{"formula": "non-crystalline Nb2O5", "case": "reaction Nb-O + H2 → Nb-H + H-O of one molecule with one Nb-O bond, product structure from scission of a representative 1.86 Å bond in a 145° Nb–O–Nb bridge, target Nb originally bound to 6 O, departing O to 2 Nb", "xc": "r2SCAN+rVV10", "remark": "a learned potential made the glass; other bonds change too; reducing the cations instead may be far more favourable; the attacked bond doesn't fully break", "distance from the attacked Nb to the leaving O [Å]": 2.19, "distance from the attacked Nb to the molecule's attacking H [Å]": 1.85, "distance from the molecule's attacking H to the transferred H [Å]": 2.26, "distance from the leaving O to the transferred H [Å]": 0.99}